When BeMn$_2$O$_4$ (No. 62) is calculated with HSE06, the theoretical least direct gap is 2.07 eV and the density is 4.59 g/cm³.
We ran r2SCAN on ordered Rb$_{0.6}$Na$_{0.4}$YO$_2$ (No. 2) and found that its theoretical least direct gap is 4.33 eV.